First-principles data

[r²SCAN+rVV10] CsKCdBr4 (P21/m): energy separation ΔE to the next valence band = 0.00 eV
[r²SCAN] orthorhombic Ge1 O2 (#33): energy separation ΔE to the next valence band = 0.00 eV
[r²SCAN+rVV10] monoclinic Al1 Ba1 Te4 Y1 (#11): energy separation ΔE to the next valence band = 0.41 eV
[r²SCAN] KSrCuH4 (P21/m): energy separation ΔE to the next valence band = 0.01 eV